Simulation summary

Q: What does r²SCAN give for InTaOBr4 (P4)?
A: The net magnetic moment μ is 0.00 μB/atom.

Task: estimate the rev-vdW-DF2 result for AgTaS3 (Cmcm).
Answer: theoretical density 6.92 g cm⁻³, energy relative to the most stable decomposition products -24 meV per atom and DOS at EF 0.03 per eV per atom
As measured, AgTaS3 (phase not stated) has a density of 6.82 g/cm³ (orthorhombic, layered).

Q: What does r2SCAN+rVV10 give for CaFeSi (P4/nmm)?
A: The theoretical density is 3.61 g cm⁻³, the energy relative to the most stable decomposition products is 56 meV per atom, the cohesive energy is 4.35 eV/atom and the DOS at EF is 0.10 per eV per atom.

Task: estimate the r²SCAN result for La4GdS4Cl (C2/m).
Answer: K0 79 GPa

Q: What does r²SCAN give for Ca2MgSi6 (P-3m1)?
A: The net magnetic moment μ is 0.00 μB/atom.

Task: estimate the PBE result for LiNi2F5 (P-1).
Answer: calculated VBM–CBM gap 1.39 eV

Task: estimate the r2SCAN+U result for MnW2O7 (R-3).
Answer: atomic volume 20.1 Å³ per atom

Task: estimate the r²SCAN result for KLuMo2O8 (P-3m1).
Answer: net magnetic moment μ 0.00 μB/atom

Q: What does PBE give for TlFeCl4 (Ama2)?
A: The atomic volume is 34.4 Å³ per atom.

Q: What does r²SCAN give for Ru2VGa (P4/mmm)?
A: The E_form is -0.49 eV/atom.

Q: What does r²SCAN give for NdTc2Si2 (I4/mmm)?
A: The atomic volume is 17.8 Å³ per atom.

Task: estimate the PBE result for CaGd2BeO5 (I4/mcm).
Answer: net magnetic moment μ 0.00 μB/atom

Q: What does r2SCAN+U give for MgFe(CO3)2 (R-3)?
A: The atomic volume is 9.5 Å³ per atom.

Q: What does PBE give for scheelite-type EuMoO4?
A: The net magnetic moment μ is 1.17 μB/atom.

Q: What does r²SCAN give for ScRhIrSi2 (P4/nmm)?
A: The theoretical density is 8.49 g cm⁻³, the energy relative to the most stable decomposition products is 7 meV per atom, the cohesive energy is 6.26 eV/atom and the DOS at EF is 0.39 per eV per atom.

Q: What does PBE give for EuCr2B6 (Immm)?
A: The E_form is -0.52 eV/atom.

Task: estimate the HSE06 result for Rb2PtH6 (Fm-3m).
Answer: calculated VBM–CBM gap 5.05 eV

Q: What does r2SCAN+D4 give for ArCuSe (P4/nmm)?
A: The calculated VBM–CBM gap is 0.00 eV.

Task: estimate the r²SCAN result for CuAu7 (R3m).
Answer: net magnetic moment μ 0.00 μB/atom

Q: What does r2SCAN+U give for Pr8Mn7GeO24 (P-1)?
A: The E_form is -2.94 eV/atom.

Task: estimate the r²SCAN result for V5S8 (C2/m).
Answer: theoretical density 3.76 g cm⁻³, energy relative to the most stable decomposition products -21 meV per atom and cohesive energy 4.81 eV/atom
As measured, it has a density of 3.9 g/cm³ (single crystal, F2/m setting, measured density).

Q: What does r²SCAN give for TlBaLuF6 (P-6)?
A: The theoretical density is 7.58 g cm⁻³, the energy relative to the most stable decomposition products is 51 meV per atom and the cohesive energy is 5.27 eV/atom.

Q: What does HSE06 give for TaO2Cl (Pnma)?
A: The calculated Eg (direct) is 4.20 eV.

Q: What does r2SCAN+D4 give for IrTeBr (P21/m)?
A: The E_form is -0.31 eV/atom.

Q: What does PBE give for NaGd2CF3 (R3m)?
A: The atomic volume is 15.8 Å³ per atom.

Q: What does r²SCAN give for ordered GeSe0.5S1.5 (Pc)?
A: The net magnetic moment μ is 0.00 μB/atom.

Task: estimate the PBE result for Zr2Nb5Ga (P4/mmm).
Answer: theoretical density 7.86 g cm⁻³, energy relative to the most stable decomposition products 47 meV per atom, cohesive energy 6.37 eV/atom and DOS at EF 1.22 per eV per atom

Task: estimate the r²SCAN result for Li2TiN2 (P-3m1).
Answer: theoretical density 3.41 g cm⁻³ and cohesive energy 4.71 eV/atom

Q: What does r²SCAN give for Ca2ZnWO6 (P21/c)?
A: The electronic contribution to the dielectric constant from r2SCAN is 4.51.

Q: What does PBE give for Er3O3ICl2 (C2/m)?
A: The theoretical density is 5.84 g cm⁻³ and the energy relative to the most stable decomposition products is 33 meV per atom.

Q: What does r²SCAN give for Ag5Fe3Al2S10 (C222)?
A: The highest magnetic moment on any atom is 3.49 μ_B, the saturation magnetization is 0.00 T and the energetic preference for ferromagnetism over the lowest-lying alternative ordering is -333 meV per magnetic atom.

Task: estimate the HSEsol result for BaCu2ZrSe4 (Pma2).
Answer: atomic volume 27.4 Å³ per atom